First-principles data

crystal	space group	case	theory	result
Ta2Ru6C	Fm-3m	99Ru Mössbauer spectrum	DFT (r2SCAN)	Ru IS vs. Ru metal -0.07 mm/s; Ru Mössbauer quadrupole coupling constant e²qQ -0.31 mm/s; zz component of the Ru electric-field-gradient tensor in its principal axis system -4.01 ×10²¹ V/m²; η of the EFG at Ru 0.00
RuMn4V	No. 5	ruthenium-99 Mössbauer spectra	DFT (r2SCAN)	Ru IS vs. Ru metal -0.24 mm/s; Ru Mössbauer quadrupole coupling constant e²qQ 0.26 mm/s; zz component of the Ru electric-field-gradient tensor in its principal axis system 3.32 ×10²¹ V/m²; η of the EFG at Ru 0.11
Al8Rh2Ru	No. 71	ruthenium-99 Mössbauer spectra	DFT (r2SCAN)	Ru IS vs. Ru metal -0.47 mm/s; Ru Mössbauer quadrupole coupling constant e²qQ -0.40 mm/s; zz component of the Ru electric-field-gradient tensor in its principal axis system -5.20 ×10²¹ V/m²; η of the EFG at Ru 0.35
Zn6RuMg2	No. 12	ruthenium-99 Mössbauer spectra	DFT (r2SCAN)	Ru IS vs. Ru metal -0.43 mm/s; Ru Mössbauer quadrupole coupling constant e²qQ -0.24 mm/s; zz component of the Ru electric-field-gradient tensor in its principal axis system -3.04 ×10²¹ V/m²; η of the EFG at Ru 0.32
RuLa2Ca	No. 166	ruthenium-99 Mössbauer spectra	DFT (r2SCAN)	Ru IS vs. Ru metal 0.35 mm/s; Ru Mössbauer quadrupole coupling constant e²qQ -0.14 mm/s; zz component of the Ru electric-field-gradient tensor in its principal axis system -1.80 ×10²¹ V/m²; η of the EFG at Ru 0.00
In3RuSc3Si2	No. 189	ruthenium-99 Mössbauer spectra	DFT (r2SCAN)	Ru IS vs. Ru metal -0.43 mm/s; Ru Mössbauer quadrupole coupling constant e²qQ 0.35 mm/s; zz component of the Ru electric-field-gradient tensor in its principal axis system 4.56 ×10²¹ V/m²; η of the EFG at Ru 0.00
Ru2Sr2Ge2N	No. 12	ruthenium-99 Mössbauer spectra	DFT (r2SCAN)	Ru IS vs. Ru metal -0.21 mm/s; Ru Mössbauer quadrupole coupling constant e²qQ 0.12 mm/s; zz component of the Ru electric-field-gradient tensor in its principal axis system 1.55 ×10²¹ V/m²; η of the EFG at Ru 0.50
Al2RuNi9	No. 123	ruthenium-99 Mössbauer spectra	DFT (r2SCAN)	Ru IS vs. Ru metal -0.03 mm/s; Ru Mössbauer quadrupole coupling constant e²qQ 0.10 mm/s; zz component of the Ru electric-field-gradient tensor in its principal axis system 1.25 ×10²¹ V/m²; η of the EFG at Ru 0.00
Ru2ReN10H30Cl10	No. 12	ruthenium-99 Mössbauer spectra	r2SCAN+rVV10	Ru IS vs. Ru metal -0.45 mm/s; Ru Mössbauer quadrupole coupling constant e²qQ -1.75 mm/s; zz component of the Ru electric-field-gradient tensor in its principal axis system -22.6 ×10²¹ V/m²; η of the EFG at Ru 0.34
Ru2Rh3Pt4	C2/m	99Ru Mössbauer spectrum	DFT (r2SCAN)	Ru IS vs. Ru metal -0.15 mm/s; Ru Mössbauer quadrupole coupling constant e²qQ -0.06 mm/s; zz component of the Ru electric-field-gradient tensor in its principal axis system -0.73 ×10²¹ V/m²; η of the EFG at Ru 0.80
RuTi6Te2	No. 189	ruthenium-99 Mössbauer spectra	DFT (r2SCAN)	Ru IS vs. Ru metal 0.36 mm/s; Ru Mössbauer quadrupole coupling constant e²qQ 1.42 mm/s; zz component of the Ru electric-field-gradient tensor in its principal axis system 18.4 ×10²¹ V/m²; η of the EFG at Ru 0.00
GaZnRuNi	No. 47	ruthenium-99 Mössbauer spectra	DFT (r2SCAN)	Ru IS vs. Ru metal -0.56 mm/s; Ru Mössbauer quadrupole coupling constant e²qQ 0.16 mm/s; zz component of the Ru electric-field-gradient tensor in its principal axis system 2.01 ×10²¹ V/m²; η of the EFG at Ru 0.02
RuHfB4	No. 65	ruthenium-99 Mössbauer spectra	DFT (r2SCAN)	Ru IS vs. Ru metal -0.27 mm/s; Ru Mössbauer quadrupole coupling constant e²qQ 0.07 mm/s; zz component of the Ru electric-field-gradient tensor in its principal axis system 0.88 ×10²¹ V/m²; η of the EFG at Ru 0.61
Nb2RuPd6	C2/m	99Ru Mössbauer spectrum	DFT (r2SCAN)	Ru IS vs. Ru metal -0.11 mm/s; Ru Mössbauer quadrupole coupling constant e²qQ -0.62 mm/s; zz component of the Ru electric-field-gradient tensor in its principal axis system -8.06 ×10²¹ V/m²; η of the EFG at Ru 0.13
Ga4Ru4La3	No. 217	ruthenium-99 Mössbauer spectra	DFT (r2SCAN)	Ru IS vs. Ru metal -0.25 mm/s; Ru Mössbauer quadrupole coupling constant e²qQ -0.43 mm/s; zz component of the Ru electric-field-gradient tensor in its principal axis system -5.52 ×10²¹ V/m²; η of the EFG at Ru 0.00
Zn2Ru2La2C	No. 12	ruthenium-99 Mössbauer spectra	DFT (r2SCAN)	Ru IS vs. Ru metal -0.08 mm/s; Ru Mössbauer quadrupole coupling constant e²qQ 0.26 mm/s; zz component of the Ru electric-field-gradient tensor in its principal axis system 3.30 ×10²¹ V/m²; η of the EFG at Ru 0.88
RuSnCaO6	No. 163	ruthenium-99 Mössbauer spectra	DFT (r2SCAN)	Ru IS vs. Ru metal 0.30 mm/s; Ru Mössbauer quadrupole coupling constant e²qQ 0.29 mm/s; zz component of the Ru electric-field-gradient tensor in its principal axis system 3.73 ×10²¹ V/m²; η of the EFG at Ru 0.00
AlZnPtRu	No. 216	ruthenium-99 Mössbauer spectra	DFT (r2SCAN)	Ru IS vs. Ru metal -0.63 mm/s; Ru Mössbauer quadrupole coupling constant e²qQ 0.00 mm/s
Ta6FeRu	I4/mmm	99Ru Mössbauer spectrum	DFT (r2SCAN)	Ru IS vs. Ru metal 0.17 mm/s; Ru Mössbauer quadrupole coupling constant e²qQ -0.57 mm/s; zz component of the Ru electric-field-gradient tensor in its principal axis system -7.33 ×10²¹ V/m²; η of the EFG at Ru 0.00
SrTaRuAs2	I-4m2	99Ru Mössbauer spectrum	DFT (r2SCAN)	Ru IS vs. Ru metal -0.50 mm/s; Ru Mössbauer quadrupole coupling constant e²qQ 0.78 mm/s; zz component of the Ru electric-field-gradient tensor in its principal axis system 10.1 ×10²¹ V/m²; η of the EFG at Ru 0.00
RuAg3Cl8	No. 21	ruthenium-99 Mössbauer spectra	r2SCAN+rVV10	Ru IS vs. Ru metal -0.43 mm/s; Ru Mössbauer quadrupole coupling constant e²qQ 0.80 mm/s; zz component of the Ru electric-field-gradient tensor in its principal axis system 10.3 ×10²¹ V/m²; η of the EFG at Ru 0.98
Ga3Ru2Ca	No. 63	ruthenium-99 Mössbauer spectra	DFT (r2SCAN)	Ru IS vs. Ru metal -0.43 mm/s; Ru Mössbauer quadrupole coupling constant e²qQ -0.79 mm/s; zz component of the Ru electric-field-gradient tensor in its principal axis system -10.2 ×10²¹ V/m²; η of the EFG at Ru 0.00
VRuIrGa	F-43m	99Ru Mössbauer spectrum	DFT (r2SCAN)	Ru IS vs. Ru metal -0.42 mm/s; Ru Mössbauer quadrupole coupling constant e²qQ 0.00 mm/s
Ru2FeZrC	No. 123	ruthenium-99 Mössbauer spectra	DFT (r2SCAN)	Ru IS vs. Ru metal -0.22 mm/s; Ru Mössbauer quadrupole coupling constant e²qQ -0.43 mm/s; zz component of the Ru electric-field-gradient tensor in its principal axis system -5.56 ×10²¹ V/m²; η of the EFG at Ru 0.40
Sr2EuRuO6	P21/c	99Ru Mössbauer spectrum	DFT (r2SCAN)	Ru IS vs. Ru metal 0.07 mm/s; Ru Mössbauer quadrupole coupling constant e²qQ -0.08 mm/s; zz component of the Ru electric-field-gradient tensor in its principal axis system -1.06 ×10²¹ V/m²; η of the EFG at Ru 0.32
Ru2TaTi3	No. 123	ruthenium-99 Mössbauer spectra	DFT (r2SCAN)	Ru IS vs. Ru metal 0.04 mm/s; Ru Mössbauer quadrupole coupling constant e²qQ -0.05 mm/s; zz component of the Ru electric-field-gradient tensor in its principal axis system -0.63 ×10²¹ V/m²; η of the EFG at Ru 0.00
Ga3RuHf3	No. 63	ruthenium-99 Mössbauer spectra	DFT (r2SCAN)	Ru IS vs. Ru metal -0.23 mm/s; Ru Mössbauer quadrupole coupling constant e²qQ 0.43 mm/s; zz component of the Ru electric-field-gradient tensor in its principal axis system 5.51 ×10²¹ V/m²; η of the EFG at Ru 0.75
La2RuPt3Ge4	P-4m2	99Ru Mössbauer spectrum	DFT (r2SCAN)	Ru IS vs. Ru metal -0.53 mm/s; Ru Mössbauer quadrupole coupling constant e²qQ -0.35 mm/s; zz component of the Ru electric-field-gradient tensor in its principal axis system -4.46 ×10²¹ V/m²; η of the EFG at Ru 0.00
Cu4RuSc	No. 216	ruthenium-99 Mössbauer spectra	DFT (r2SCAN)	Ru IS vs. Ru metal -0.38 mm/s; Ru Mössbauer quadrupole coupling constant e²qQ 0.00 mm/s
RhRu2La4	No. 43	ruthenium-99 Mössbauer spectra	DFT (r2SCAN)	Ru IS vs. Ru metal 0.01 mm/s; Ru Mössbauer quadrupole coupling constant e²qQ -0.65 mm/s; zz component of the Ru electric-field-gradient tensor in its principal axis system -8.41 ×10²¹ V/m²; η of the EFG at Ru 0.45
RuK2ONI5	No. 62	ruthenium-99 Mössbauer spectra	r2SCAN+rVV10	Ru IS vs. Ru metal -0.43 mm/s; Ru Mössbauer quadrupole coupling constant e²qQ 0.30 mm/s; zz component of the Ru electric-field-gradient tensor in its principal axis system 3.83 ×10²¹ V/m²; η of the EFG at Ru 0.06
Ir2RuLa4	No. 12	ruthenium-99 Mössbauer spectra	DFT (r2SCAN)	Ru IS vs. Ru metal -0.03 mm/s; Ru Mössbauer quadrupole coupling constant e²qQ -0.61 mm/s; zz component of the Ru electric-field-gradient tensor in its principal axis system -7.91 ×10²¹ V/m²; η of the EFG at Ru 0.69